DFT results

formula  symmetry  functional  mean electron effective mass [m_e]
Am5As2O10Cl  C2/m, monoclinic  DFT-r2SCAN  23.00
NaLiMn2F6  R3, rhombohedral  r2SCAN+U  0.58
BaEu2I6  P-31m, trigonal  r2SCAN+rVV10  0.69
Fr2NaTbBr6  Fm-3m, cubic  r2SCAN+rVV10  1.60
C11H12N2O3S  P-1, triclinic  r2SCAN+rVV10  6.00
Rb3Ac3PuS8  R-3m, rhombohedral  r2SCAN+rVV10  19.00
Ca3Pa2MgP6  C2/m  DFT-r2SCAN  0.81
TlInP2Se6  P-1, triclinic  r2SCAN+rVV10  0.67